Computed values

## amorphous HfO2 with 6.7 OH per nm², reaction O-[C3H9Si]* + LaCp3 → O-La(C5H5)2* + [C3H9Si]C5H5 (LaCp3 = tris(cyclopentadienyl)lanthanum) at a full inhibitor layer of (dimethylamino)trimethylsilane (bound by SiMe3(NMe2) + H* → SiC3H9* + C2H7N; 2.5 per nm²), less one molecule per cell,, 1.19 nm² cell
HSE06-D3(BJ)//r²SCAN+rVV10 results
remark: not checked against measurements; a spectator ligand has slipped on or left its metal; one patch of a glass that a learned potential made
energy of the transition state with respect to the separated reactants: 1.07 eV
reaction barrier from the adsorbed state: 2.57 eV

## bare TiN(100) surface, reaction C4H7O* + H2 → butanal + H* at a full inhibitor layer of butanal (bound by butanal → C4H7O* + ½ H2; 5.6 per nm²), surface cell area 1.78 nm², p = 10 Pa
transition-state theory on r²SCAN+rVV10 results
remark: this method missed its lab check on layers' densities and losses; the loss may only thin the layer
common logarithm of the net per-site reaction rate in s⁻¹ at 150 °C, competition from other reactions ignored: -12.5
common logarithm of the net per-site reaction rate in s⁻¹ at 250 °C, competition from other reactions ignored: -8.4
common logarithm of the net per-site reaction rate in s⁻¹ at 350 °C, competition from other reactions ignored: -5.7
common logarithm of the net per-site reaction rate in s⁻¹ at 450 °C, competition from other reactions ignored: -3.8

## a-SiO2 slab with 4.1 surface OH per nm², (tert-butylimido)tris(dimethylamido)tantalum adsorbed on a full inhibitor layer of (dimethylamino)trimethylsilane (bound by SiMe3(NMe2) + H* → SiC3H9* + C2H7N; 2.8 per nm²), less one molecule per cell,, surface cell area 1.45 nm², p = 10 Pa
transition-state theory on r²SCAN+rVV10 results
remark: not checked against measurements; one patch of a glass that a learned potential made; the slab has a lower form; with estimated vibrations
log10 of the equilibrium fractional coverage by the intact molecule at 250 °C, ignoring reactions: -9.4

## pristine Ru(0001), reaction C4H7O2* + H2 → nPrCOOH + H* at a full inhibitor layer of butanoic acid (bound by nPrCOOH → C4H7O2* + ½ H2; 6.3 per nm²), surface cell area 1.57 nm², p = 10 Pa
transition-state theory on r²SCAN+rVV10 results
remark: this method missed its lab check on layers' densities and losses
base-10 logarithm of the product desorption rate constant in s⁻¹ at 250 °C: 6.6
base-10 logarithm of the reactive sticking coefficient, 250 °C: -12.1